Calculated properties

HSE gives Ba2SeTe [P4/nmm] a computed minimum direct band gap of 2.358 eV.
rev-vdW-DF2 gives WHfS₄ [#187] (at the lattice parameters of WMoS₄) a C33 of 71.13 GPa, a C44 of 5.80 GPa and a Poisson's ratio (Hill) of 0.355.
HSE12 gives Cd₄OTe₃ [#156] a computed bandgap energy of 0.70 eV.
GGA-PBEsol predicts that Mo₄IrRhNi₂ [#123] (remark: without LO-TO splitting) has a top zone-centre optical mode of 227 cm-1.